First-principles data

Q: What does DFT-LDA give for CoNiSi$_{4}$ in R$\bar{3}$m, No. 166?
A: The DOS near E$_{F}$ (about ±0.4 eV) is 0.191 states/eV per atom.

Q: What does PW91 give for neutral Si on the Co site in Co$_{2}$NiSi$_{6}$ in P$\bar{3}$m1, No. 164 (36 atoms per supercell)?
A: The DOS near E$_{F}$ (about ±0.4 eV) is 0.224 states/eV per atom.

Task: estimate the DFT-LDA result for VNbS$_{4}$ in Cmmm, No. 65.
Answer: DOS near E$_{F}$ (about ±0.4 eV) 0.655 states/eV per atom

Q: What does r²SCAN give for Ta substituting for Nb (3-fold site) in Nb$_{2}$O$_{3}$Se in P3m1, No. 156 (-3% biaxial strain in the (0001) plane (indexed on the ordered cell), 25% Ta doping) (remark: doubtful)?
A: The DOS near E$_{F}$ (about ±0.4 eV) is 0.751 states/eV per atom.

Q: What does GGA-PBE give for WAlSb in Fmm2, No. 42?
A: The DOS near E$_{F}$ (about ±0.4 eV) is 0.191 states/eV per atom.

Q: What does DFT-LDA give for In substituting for Zn (8-fold site) in V$_{4}$Zn$_{5}$ in I4/mmm, No. 139 (dopant: In, 10%) (remark: doubtful: the average over energy may be far from the value at the Fermi level itself, and can even change the other way)?
A: The DOS near E$_{F}$ (about ±0.4 eV) is 0.619 states/eV per atom.

Task: estimate the rev-vdW-DF2 result for Se substituting for N (site 2 of 4) in Ti$_{4}$HfCN$_{4}$ in R3m, No. 160 (dopant: Se, 8.33%).
Answer: DOS near E$_{F}$ (about ±0.4 eV) 0.395 states/eV per atom

Task: estimate the GGA-PBEsol result for Ca substituting for La in LaBC in I4mm, No. 107 (1 out of 8).
Answer: DOS near E$_{F}$ (about ±0.4 eV) 0.431 states/eV per atom

Task: estimate the GGA-PBEsol result for Ta substituting for Nb in YNbB$_{4}$ in Pmmm, No. 47 (1 out of 4).
Answer: DOS near E$_{F}$ (about ±0.4 eV) 0.140 states/eV per atom

Q: What does GGA-PBE give for Ta2Si3C5 in Cm (remark: doubtful)?
A: The DOS near E$_{F}$ (about ±0.4 eV) is 0.222 states/eV per atom.

Task: estimate the GGA-PBE result for ZrTi$_{2}$O in Cmmm, No. 65.
Answer: DOS near E$_{F}$ (about ±0.4 eV) 0.759 states/eV per atom

Q: What does GGA-PBE give for a neutral H interstitial in IrNiSi$_{2}$ in Pmn2$_{1}$, No. 31 (32 atoms per supercell)?
A: The DOS near E$_{F}$ (about ±0.4 eV) is 0.229 states/eV per atom.

Task: estimate the rev-vdW-DF2 result for Se substituting for As in GaInAsSb in R3m, No. 160 (1 out of 7).
Answer: DOS near E$_{F}$ (about ±0.4 eV) 0.166 states/eV per atom

Task: estimate the GGA-PBEsol result for a neutral Mn vacancy in AuMn in Pm-3m (32-atom cell).
Answer: DOS near E$_{F}$ (about ±0.4 eV) 0.584 states/eV per atom, DOS spin polarization near E$_{F}$ -1.02 %, total spin moment per cell 3.992 μ_B and maximum site-projected spin moment 3.905 μ_B

Task: estimate the DFT-LDA result for As substituting for Si in Fe3Si in Fm-3m (1 in 8).
Answer: DOS near E$_{F}$ (about ±0.4 eV) 0.968 states/eV per atom, total spin moment per cell 32.49 μ_B and maximum site-projected spin moment 2.315 μ_B

Task: estimate the r²SCAN result for As substituting for S in NbMoSSe3 in P3m1 (1 in 4).
Answer: DOS near E$_{F}$ (about ±0.4 eV) 0.340 states/eV per atom

Task: estimate the GGA-PBEsol result for B substituting for C (site 2 of 3) in Ti$_{8}$C$_{5}$ in R$\bar{3}$m, No. 166 (1 out of 10).
Answer: DOS near E$_{F}$ (about ±0.4 eV) 0.530 states/eV per atom

Task: estimate the DFT-LDA result for Sc substituting for Mo in MoTaTe4 in P-6m2 (1 in 4) (remark: doubtful: the cells may differ in a second way, such as a distortion that only some of them made, so their differences needn't come from the stated change).
Answer: DOS near E$_{F}$ (about ±0.4 eV) 0.727 states/eV per atom

Q: What does GGA-PBEsol give for Ge$_{4}$Si$_{3}$C in R3m, No. 160?
A: The DOS near E$_{F}$ (about ±0.4 eV) is 0.118 states/eV per atom.

Q: What does GGA-PBE give for HfTa$_{2}$C$_{3}$ in Immm, No. 71?
A: The DOS near E$_{F}$ (about ±0.4 eV) is 0.280 states/eV per atom, the unscreened plasma energy averaged over polarisation directions is 6.573 eV, the bulk resistivity × MFP, directional mean is 9.623 10⁻¹⁶ Ω m² and the formation energy referenced to the Fm$\bar{3}$m phases of TaC and HfC is -29.87 meV/atom.

Task: estimate the PBE+D3 result for InAlAsSb in R3m, No. 160.
Answer: DOS near E$_{F}$ (about ±0.4 eV) 0.070 states/eV per atom

Q: What does GGA-PBEsol give for a neutral Hf vacancy in SrHfSb$_{2}$ in R$\bar{3}$m, No. 166 (28 atoms per supercell)?
A: The DOS near E$_{F}$ (about ±0.4 eV) is 0.425 states/eV per atom.

Q: What does GGA-PBEsol give for NbLi in Pm$\bar{3}$m, No. 221?
A: The DOS near E$_{F}$ (about ±0.4 eV) is 0.647 states/eV per atom.

Q: What does DFT-LDA give for Fe substituting for Ni in C15 ZrNi$_{2}$ (dopant: Fe, 25%)?
A: The DOS near E$_{F}$ (about ±0.4 eV) is 1.153 states/eV per atom, the DOS spin polarization near E$_{F}$ is -9.40 %, the total spin moment per cell is 0.452 μ_B and the maximum site-projected spin moment is 0.438 μ_B.